bare amorphous HfO2, Mo(CO)6 adsorbed, 1.19 nm² cell by r²SCAN+rVV10 (remark: one patch of a glass that a learned potential made) => d(O_ads–Hf_surf), shortest 2.35 Å, net Bader charge of the adsorbed molecule 0.00 e